compound; system; method; remark; +2/+1 trap level above the valence band edge of 4H-SiC [eV]; +1/0 trap level above the valence band edge of 4H-SiC [eV]; 0/-2 trap level above the valence band edge of 4H-SiC [eV]
C vacancy with added 2 H near the interface of nitrided SiO2 on the polar faces of 4H-SiC; 3.8 Å into 4H-SiC from interface 1, Si face (0001) of 4H-SiC against nitrided SiO2; HSE06; "one site in one model; this method missed its lab check"; 1.47; 1.58; 2.96